DFT results

compound, space group, case, theory, mean reaction energy for full F2 release [eV per molecule], theoretical gravimetric F2 release capacity [%]
AsF5, P63/mmc, species: F2, r²SCAN+D4, 5.36, 55.9